DFT results

compound  space group  case  functional  remark  specific surface energy [J m-2]
CaRhGe3  Pm-3n  (1 1 0)-oriented surface  GGA-PBEsol  perhaps lowered by a distortion  1.03
ZrWC2  P6_3/mmc  (10-12)-oriented surface  r²SCAN  -  2.50
Mg3ZnSb2N6  P2_1  (0 1 0)-oriented surface  r²SCAN+rVV10  may be polar  1.80
SrY3Ge4  Pmmn  (0 0 1)-oriented surface  r²SCAN  -  0.34
NaInSe2  R-3m  (21-34)-oriented surface  r²SCAN  -  0.37
SrTm2O4  Cmcm  (130) surface  r²SCAN  -  1.01
BaCu2O2  I41/amd  (103) surface  r²SCAN  -  0.73
WC-type HfS  P-6m2  (0001)-oriented surface  r²SCAN  -  1.77
NaCu4Cd2Ga5  P4/mbm  (3 0 1)-oriented surface  r²SCAN  -  0.71
La2IrTa3O12  P-31m  (10-11)-oriented surface  r²SCAN  may be polar  1.25
Zn3CoSe4  I-42m  (110) surface  r²SCAN  -  0.49
Sc5CoGa2  Pbam  (1 2 0)-oriented surface  r²SCAN  perhaps lowered by a distortion  1.36
AlF3  Pm-3m  (110) surface  r²SCAN  -  1.03
Au5Bi2Sb4  C2/c  (1 1 2)-oriented surface  r²SCAN+D4  -  0.62
NiAs-type BaO  P63/mmc  (20-23) surface  r²SCAN+rVV10  -  0.82
zinc-blende GeSi  F-43m  (111) surface  r²SCAN  may be polar  1.59
Zr26N27  Fm-3m  (1 0 0)-oriented surface  r²SCAN  -  1.46
BaLaAlHfO6  F-43m  (2 1 1)-oriented surface  r²SCAN  -  1.41
ScZr2N3  P-3m1  (10-12)-oriented surface  r²SCAN  -  1.55
ScRhTe  P6_3mc  (0001)-oriented surface  r²SCAN  -  0.91
Ca4Ga6O12(O2)  Cmc21  (111) surface  r²SCAN  may be polar  1.27
LiMnPO4  Pnma  (1 0 0)-oriented surface  r²SCAN+U  -  0.93
AlHf3N2  P6_3/mmc  (20-21)-oriented surface  r²SCAN  -  1.93
Mg9MnO10  Cmmm  (001) surface  r²SCAN+U  -  1.03
NdAl3C3  R3m  (10-17) surface  r²SCAN+rVV10  may be polar  1.81
LuSc2WRu4  I4/mmm  (1 1 0)-oriented surface  r²SCAN  -  2.22
Hf3Ti3C2N3  Cm  (1 0 -1)-oriented surface  r²SCAN  -  1.84
Na8Ta9N18  C2/m  (1 0 0)-oriented surface  r²SCAN  -  0.89
orthorhombic antiperovskite Ba3SiO  -  (1 2 0)-oriented surface  r²SCAN  perhaps lowered by a distortion  0.55
LiInSe2  Pna2_1  (1 0 0)-oriented surface  r²SCAN+rVV10  -  0.55
Ge2Si  P-42m  (3 1 3)-oriented surface  r²SCAN  -  1.25
Ti3O  P6/mmm  (11-21) surface  r²SCAN  -  2.26